crystal	space group	case	theory	remark	substitution energy [eV]
ordered Si0.5Ge0.5	#156	bismuth substituting for germanium (next to 4 Si), 1-in-16 replacement	r2SCAN	doubtful: it includes the strain energy of another functional's geometry	1.8